First-principles data

Compound, Space group, Case, Method, Result
Y2Cu2Si3, Cmcm, spin-orbit: if heavy, DFT (r2SCAN), "logarithmic moment ω_log of the Eliashberg spectral function at the r2SCAN level, after any spin-orbit correction 20.3 meV; λ × mean-squared phonon energy 196 meV²"
Rh7Ca3B2, "R-3m, No. 166", -, DFT (r2SCAN), density 7.67 g/cm^3; energy relative to the most stable decomposition products 36 meV per atom; cohesion energy 5.26 eV per atom; DOS at E_F 0.62 per eV per atom
Ir3ScB2, "P-62m, No. 189", -, DFT (r2SCAN), energy width of the hyperbolic regime 0.00 eV; CIELAB chroma C*_ab 2; CIELAB L* 73; a* (redness/greenness) 2; CIELAB b* -1; minimum ħω_p over polarizations 3.30 eV
Na5P3O10·6H2O, "P-1, No. 2", -, r2SCAN+rVV10, magnetic moment per atom 0.00 μ_B/atom